At the PBEsol on r2SCAN+rVV10 geometries level, (Mg, H) co-doped anatase TiO$_2$ (1 Mg_Ti + 2 H_i in 8 f.u.) (energetically preferred among sampled configurations, mechanically free, P1 structure, axes a ≤ b of the anatase parent cell) (remark: this method missed its lab check) shows an optical relative permittivity parallel to a of 6.27, an optical dielectric constant along the b axis of 6.26 and a high-frequency dielectric constant along c of 5.44.
At the LAK on r2SCAN geometries level, an O atom (neighbours Zn at 2.11 Å (which has 4 O), In at 2.12 Å (5 O), In at 2.15 Å (5 O), In at 2.22 Å (6 O); 3.47 Å from the defect) at an O vacancy (charge +1; the missing O was bonded to 3 In and 1 Zn; nearest metals Zn at 1.8 Å, In at 2.1 Å, In at 2.1 Å, In at 2.9 Å and In at 3.1 Å) in amorphous ternary oxide containing indium and zinc in a mole ratio of 1 to 1 (remark: not checked against measurements; a learned potential made the glass; it may ionize in a larger cell; this form is never the stable one in HSE06) shows an oxygen-17 isotropic hyperfine coupling (HFC) of -44.6 MHz, a smallest-magnitude ¹⁷O A-tensor principal component of -35.7 MHz, a ¹⁷O hyperfine tensor eigenvalue of second-largest magnitude of -35.9 MHz and a ¹⁷O hyperfine principal value (largest in magnitude) of -62.3 MHz.
According to transition-state theory on r2SCAN+rVV10, RuO4 adsorbed on a full inhibitor layer of butanoic acid (bound by nPrCOOH + OH* → C4H7O2* + H2O; 0.7 per nm²) on model SiOCH: methylated a-SiO$_2$, 2.8 Si-CH$_3$ nm⁻², 1.4 OH nm⁻² (lateral cell area 1.45 nm², under 10 Pa of gas) (remark: not checked against measurements; one patch of a glass that a learned potential made; the slab may have a lower form; with estimated vibrations) has a lg θ$_{eq}$ for molecular adsorption at 250 °C, with no reactions considered of -7.8.
At the DFT (r2SCAN) level, a free-standing 2.95 nm thick (110) film of rhodium aluminide (Pm$\bar{3}$m, No. 221) (d = 14 ML, current parallel to [001], T = 300 K) (remark: not checked against measurements) shows a ballistic conductance per unit width G/W of 18.7 G₀/nm, a conductance per unit cross-section in the ballistic limit of 0.490 ×10¹⁵ S/m², a ballistic conductance per unit area relative to bulk of 1.05 and a conductivity ratio σ/σ$_{bulk}$ assuming equal, constant relaxation times of 0.901.
At the PBEsol ΔSCF on r2SCAN+rVV10 geometries level, a C atom (bonded to 3 H and Ga; C-Ga 1.97 Å; one of 2 alike) of intact adsorbed GaMe3 on Ru(0001)-p(2×2)-O (θ = 1/4, hcp sites) (adsorbate coverage of 0.99 per nm²) (remark: its lab check passed, but had no case like this; at best metastable, as a reacted form is lower) shows a C 1s binding energy (referenced to the Fermi level, calibrated to one measured line) of 282.87 eV.
At the r2SCAN + Kubo-Greenwood on PBEsol geometries level, randomly placed Si atoms on Ti sites in titanium (P6$_3$/mmc, No. 194) (concentration of 6.2 per 100 host sites, no thermal vibrations, isotropic average) (remark: not checked against measurements) shows a residual (zero-temperature) resistivity of 115 μΩ cm and a specific residual resistivity of the defects ρ$_0$/c of 18 μΩ cm per % of sites.
According to r2SCAN+rVV10//rev-vdW-DF2, the fragmentation of adsorbed Si$_3$H$_8$ into adsorbed SiH$_3$SiHSiH$_3$ and one hydrogen adatom on the Si-terminated (111) face of C54 TiSi$_2$ precovered with chlorine at an areal density of 10.3 atoms/nm² (supercell area of 1.36 nm²) (remark: not checked against measurements; the surface itself rearranges; the layer rearranges into a lower form than its reference; an adsorbed state may be short-lived; it may split as it lands; the layer rearranges into a higher form than its reference, and a lower one may exist; the layer has a lower arrangement that the search missed; may include a further rebuilding of the surface) has an energy of reaction with all species adsorbed separately of 0.23 eV.
At the r2SCAN on r2SCAN+rVV10 geometries level, a free-standing (010) film of 6 cation layers cut from polar orthorhombic (Pca21) HfO2 (polar axis c, with 1 HCl taken up on each face per 26 Å² cell) (remark: not checked against measurements) shows a surface energy (mean of both faces, relative to the crystal and free HCl at 0 K) of 0.82 J/m2, an E − E$_{ref}$ (ref.: bulk monoclinic P21/c with isolated HCl at 0 K) of 286.3 meV per cation, a relative energy of the parent bulk polymorph, referenced to bulk monoclinic P21/c of 61.7 meV per cation and a reaction energy per HCl taken up by the bare film (negative if exothermic) of -2.070 eV.